First-principles data

B3N2P (R32, no. 155) by GFN1-xTB (tight binding) => wavenumber of the lowest-lying optical phonon at the Brillouin zone centre (negative if imaginary) 21.78 1/cm
GaKSe2 (C2/c, no. 15), ε_biax = +1.6% in the (001) plane by DFT-LDA => strain energy E_s 1.618 meV per atom, mean biaxial stress (tension positive) 0.553 GPa